## GaAl3N3P (space group Amm2), Al_Ga^{0} defect, 64-atom cell, from the pure elements
PBEsol results
formation enthalpy: -1.03 eV

## Ni6In2N (space group P4/mmm), neutral H interstitial, 36-atom cell, from the pure elements
HSE06 results
remark: doubtful: it includes the strain energy of another functional's geometry
formation enthalpy: -0.79 eV

## platinum nickel boride (PtNi2B) (space group Cmcm), V_Ni^{0} defect, 24-atom cell, from the pure elements
r²SCAN results
formation enthalpy: 0.98 eV

## Ba4GeBr4 (space group C2/m), V_Ba^{0} defect (next to 5 Br and 1 Ge), 27-atom cell, from the pure elements
r²SCAN+rVV10 results
remark: doubtful: it includes the strain energy of another functional's geometry
formation enthalpy: 2.64 eV

## HfCoAs (space group Pnma), neutral Co vacancy, 24-atom cell, from the pure elements
HSE06 results
remark: doubtful: it includes the strain energy of another functional's geometry
formation enthalpy: 0.46 eV

## sodium lithium rhodium hydride (Na2LiRhH6) (space group Fm-3m), V_Li^{0} defect, 40-atom cell, from the pure elements
WC results
formation enthalpy: 3.21 eV

## scandium manganese iron boride (ScMnFeB2) (space group I-4m2), N_i^{0} defect, 25-atom cell, from the pure elements
r²SCAN results
remark: doubtful
formation enthalpy: -0.42 eV

## SrAg2SeTe (space group P3m1), Se_Ag^{0} defect (next to 3 Ag, 3 Se and 1 Te), 30-atom cell, from the pure elements
PET-OMat-S (machine-learned potential) results
formation enthalpy: 1.00 eV

## Cd7HgSe7Te (space group Cm), H_i^{0} defect, 32-atom cell, from the pure elements
r²SCAN results
formation enthalpy: 1.45 eV

## Ca2Au3Zn6 (space group P31m), neutral Zn-on-Au antisite, 33-atom cell, from the pure elements
PBEsol results
formation enthalpy: 0.82 eV

## TaMo3 (space group P4/mmm), neutral Mo vacancy (site 4 of 4), 32-atom cell, Ta-rich
PBEsol results
formation enthalpy: 3.42 eV

## rubidium cobalt nickel sulfide (Rb2Co2NiS4) (space group Fmmm), V_Co^{0} defect, 36-atom cell, from the pure elements
PET-OMat-S (machine-learned potential) results
formation enthalpy: 1.39 eV

## intermetallic Nb3Co (space group Pm-3n), Co_Nb^{0} defect, 32-atom cell, Nb-rich
optB88-vdW results
remark: doubtful: it includes the strain energy of another functional's geometry
formation enthalpy: 0.59 eV

## barium titanium tin oxide (Ba2TiSnO6) (space group Fm-3m), V_Ba^{0} defect, 30-atom cell, from the pure elements
PBEsol results
formation enthalpy: 9.19 eV

## Ta2Nb4CN5 (space group C2/m), V_Nb^{0} defect (next to 6 N), 36-atom cell, from the pure elements
r²SCAN+SOC results
remark: doubtful: it includes the strain energy of another functional's geometry
formation enthalpy: 2.15 eV

## calcium lutetium oxide (CaLu2O4) (space group Fd-3m), Ca_Lu^{0} defect, 28-atom cell, from the pure elements
r²SCAN results
formation enthalpy: 4.12 eV

## Zn6SeTe5 (space group Pm), Zn_Te^{0} defect (site 5 of 5), 24-atom cell, from the pure elements
HSE06 results
remark: doubtful: it includes the strain energy of another functional's geometry
formation enthalpy: 3.88 eV

## lutetium titanate (space group C2/m), V_O^{0} defect (3-fold site), 33-atom cell, from the pure elements
SOGGA results
remark: doubtful: it includes the strain energy of another functional's geometry
formation enthalpy: 6.25 eV

## intermetallic Ni4CuIn (space group F-43m), V_In^{0} defect, 24-atom cell, from the pure elements
r²SCAN results
remark: not the ground state; doubtful
formation enthalpy: 2.88 eV

## Mo2V2S5Se3 (space group Pm), Se_Mo^{0} defect (next to 6 S), 24-atom cell, from the pure elements
HSE06+D3(BJ) results
remark: doubtful: it includes the strain energy of another functional's geometry
formation enthalpy: 4.89 eV

## potassium barium tantalum oxide (KBaTa2O6) (space group Fm-3m), K_i^{0} defect, 30-atom cell, from the pure elements
r²SCAN results
remark: doubtful
formation enthalpy: 6.17 eV

## Ga7P3As4 (space group Imm2), V_As^{0} defect (site 2 of 4), 28-atom cell, from the pure elements
PBEsol results
formation enthalpy: 2.90 eV

## Ge6STe5 (space group Pm), V_Te^{0} defect (site 4 of 5), 24-atom cell, from the pure elements
vdW-DF-cx results
remark: doubtful: it includes the strain energy of another functional's geometry
formation enthalpy: 1.78 eV

## PdNi3GeSi3 (space group Pm), neutral Ge vacancy, 32-atom cell, from the pure elements
GAM results
remark: doubtful: it includes the strain energy of another functional's geometry
formation enthalpy: 1.62 eV